Calculated properties

We ran rev-vdW-DF2//r2SCAN+rVV10 on the removal of one surface atom as Zr(g) on initially clean ZrN(100) after adsorption of 7.2 H atoms per nm² (0.84 nm² cell) (remark: not checked against measurements; a rebuilt layer, which a real surface needn't reach; an upper bound) and found that its energy required for removal at the least strongly held site found, any ligands being taken from the surface is 9.38 eV. When thermal ALD of Mo on Mo(111) from Mo(CH2CHCH2)Cp(CO)2, then H2O (doses: 10 Pa for 2 s then 100 Pa for 10 s, with 5 s purges) is calculated with a mean-field microkinetic model on RPBE//rev-vdW-DF2 (worse than guessing on published processes) (remark: this model missed its lab check; the precursor already loosens a ligand as it lands; the model has no sink for the precursor's carbon, so any that stays limits growth; saturation is unsure, as dense layers rebuild the surface; self-limited growth), the net growth per cycle (GPC) of Mo at 300 °C is 1.9 atoms/nm² and the net growth per cycle (GPC) of Mo at 400 °C is 2.1 atoms/nm². When Sr/W co-doped tetragonal ZrO2 (P42/nmc) with 6.25% Sr and 6.25% W on the cation sites (stress-free, one quasi-random Zr28Sr2W2O64 cell) is calculated with HSE06 on r2SCAN+rVV10 geometries (remark: not checked against measurements), the energy of the highest filled state with respect to the polar Pca2_1 phase's, with the anions as the alignment reference is -0.10 eV and the conduction-band-minimum shift from the polar Pca21 phase's value, anion-aligned is 0.07 eV. When SiH2Cl2* → SiHCl2* + H* on CoSi2(111), Si-terminated, 3.6 CO nm⁻² precoverage (1.12 nm² cell) is calculated with rev-vdW-DF2 (remark: this method missed its lab check on clean surfaces' barriers; the clean surface's value is doubtful; it binds differently on the clean surface), the transition-state energy relative to that on the clean surface, both referenced to the gas phase is 0.36 eV. When F on O's site next to Li on Zn's site in InGaZnO4 (space group P2/m) (with its cations ordered, on the O site with 3 In + 1 Zn neighbours at a mean 2.12 Å, net spin 1 μB at charge +1 and 0 μB at charge 0, in a metastable form at charge +1) is calculated with DD-r2SCAN (remark: such barriers missed their lab check, and real ones can be far lower), the classical barrier to electron trapping by the defect in charge state +1, from configuration-coordinate curves is 0.65 eV. We ran r2SCAN ΔSCF on r2SCAN+rVV10 geometries on an O atom (in C2H6GaO3; bonded to O and Ga, and to Ga of the surface) of the adsorbed product of the step O-GaMe2* + O3 → O-GaMe(OOOMe)* (earlier: GaMe3 binds at O-H and loses Me as CH4) on (010) β-Ga2O3 hydroxylated to 5.8 bridging and 5.8 terminal OH/nm² (coverage 0.73 per nm²) (remark: not checked against measurements; the product may have lower forms) and found that its O 1s core-level shift with respect to O bound to another O in gaseous O3 is -4.33 eV, its O 1s XPS shift, initial-state part (ref. O bonded to O in O3 gas) is -1.66 eV and its final-state effect on the oxygen 1s core-level shift from oxygen bonded to another O atom in an isolated O3 molecule is -2.67 eV. When the B primary knock-on atom (PKA) in BN (space group F-43m) (bonded to 4 N, 184-atom cell at 0 K, kicked along [-1 -0.72 0.65], 11° from pointing at a bonded neighbour, on a line that passes 0.3 Å from the N atom 1.5 Å ahead, one trajectory after a recoil of 35.7 eV) is calculated with r2SCAN molecular dynamics, the PKA kinetic energy at t = 24.19 fs is 1.42 eV, the PKA kinetic energy at t = 35.34 fs is 1.94 eV, the PKA kinetic energy at t = 52.03 fs is 1.14 eV, the PKA kinetic energy at t = 76.18 fs is 0.71 eV, the PKA kinetic energy at t = 114.23 fs is 0.47 eV and the PKA kinetic energy at t = 171.19 fs is 0.25 eV. We ran r²SCAN on Cl on O's site in amorphous In-Ga oxide (In:Ga = 1:2) (at an O site originally bonded to Ga at 1.88 Å, Ga at 1.94 Å, Ga at 2.03 Å, Ga at 2.07 Å) (remark: a learned potential made the glass; not checked against measurements; one site in one model; includes a lasting rearrangement of the glass) and found that its Fermi level, counted upwards from the conduction band minimum, at which the ion takes two electrons and parts into a neutral O vacancy and a distant ion (charge +1) is 0.24 eV. We ran HSE06 ΔSCF on r2SCAN+rVV10 geometries on a surface Si atom (bonded to 3 N, and to Cl of the adsorbate; 0.4 Å above the adsorbate-free surface's top heavy atom) beside reacted BCl3 (split into BCl2 (on N) and Cl (on Si)) on clean β-Si3N4(10-10) slab (coverage 0.76 per nm²) (remark: its lab check passed, but had no case like this; other products may be lower) and found that its Si 2p3/2 core-level binding energy (CLBE, from the surface's pre-adsorption vacuum level, aligned to one measured peak) is 108.06 eV and its XPS chemical shift of Si 2p3/2 from the substrate component is 0.62 eV. When CdS (space group F-43m) (in tension along [110], other stresses relaxed) is calculated with r²SCAN, the min. Cd-S distance at max. stress (neighbors defined at zero strain) is 2.54 Å and the d_max(Cd–S) at peak stress over pairs that are neighbors at zero strain is 2.64 Å. When the recoil ejection of AlF from the surface of clean Al(111) + 7.3 F/nm² (kick along the outward normal to the group AlF as a whole with ligands that it shared with its neighbours, which has 7 Al-Al and 1 F-Al bonds to the surface and whose Al lies 4.69 Å below the highest atom, 0.83 nm² cell at 0 K, one trajectory after a recoil of 5.364 eV) is calculated with r2SCAN molecular dynamics, the force pulling the AlF fragment back toward the surface at 12.7 fs is 1.99 eV/Å, the force pulling the AlF fragment back toward the surface at 23.1 fs is 2.17 eV/Å, the force pulling the AlF fragment back toward the surface at 37.01 fs is 1.77 eV/Å, the force pulling the AlF fragment back toward the surface at 53.89 fs is 1.50 eV/Å, the force pulling the AlF fragment back toward the surface at 74.13 fs is 0.96 eV/Å and the force pulling the AlF fragment back toward the surface at 97.78 fs is 0.80 eV/Å. When the etch step (*Ge)2(*SiH)Ge• + CCl4(g) → (*Ge)2(*SiH)GeCl + CCl3(g) (the dangling bond taking Cl from CCl4) on Si0.5Ge0.5(100)-(2×1), with one H on each dimer atom (1.22 nm² cell) is calculated with transition-state theory on HSE06-D3(BJ)//r2SCAN+rVV10 (remark: this method missed its lab check on barriers; one random arrangement of the alloy; semilocal DFT tends to lower or remove radicals' barriers), the log₁₀ of the barrier-crossing rate (s⁻¹ per free site) from the gas phase at 250 °C and 1 Torr is 4.5, the log₁₀ of the barrier-crossing rate (s⁻¹ per free site) from the gas phase at 600 °C and 1 Torr is 3.8, the log10 of the elementary-step rate constant in s⁻¹ from the adsorbed state at T = 25 °C is 11.2, the log10 of the elementary-step rate constant in s⁻¹ from the adsorbed state at T = 250 °C is 11.9 and the log10 of the elementary-step rate constant in s⁻¹ from the adsorbed state at T = 600 °C is 12.2. When Zr_Ti in a-Ti42Si8N50 (mean over sites) is calculated with PBEsol on r2SCAN geometries (remark: not checked against measurements; a learned potential made the glass), the E_sub (vs. bulk Zr and bulk Ti) is 0.06 eV. When an ordered monolayer of the phosphonic acid C4H11O3P (R-PO(OH)2 → RPO3H* + ½ H2, R = butyl) on bare Ti(0001) (3.37 molecules per nm², 1 per cell) is calculated with r2SCAN+rVV10 on rev-vdW-DF2 geometries (remark: this kind of calculation missed its lab check; r2SCAN+rVV10's magnetism here may be an artefact; such changes were mostly too negative; a packing that reacted further is lower, so the layer may not last; without spin, though the layer may be magnetic), the ΔΦ is -2.14 eV. When N at the bcc-W Σ17 (530)[001] symmetric tilt grain boundary (one solute atom per 0.88 nm²) is calculated with RPBE (remark: only its sign in r2SCAN was checked against measurements), the change in ideal work of separation per segregant atom, Rice-Wang thermodynamic model, segregant at its most favourable site on either fracture surface (negative if embrittling) is -1.41 eV. When a surface O atom (bonded to 2 Zn, and to Si of the adsorbate; level with the adsorbate-free surface's top heavy atom) beside reacted Si2H6 (split into H4Si2 (on O and Zn) and 2 × H (on Zn)) on clean wurtzite ZnO(10-10) (coverage 0.75 per nm²) is calculated with r2SCAN+rVV10 (remark: other products may be lower), the shortest O-Zn bond distance is 2.02 Å, the max. O-Zn bond distance is 2.04 Å and the O–Si bond length to the adsorbate is 1.66 Å.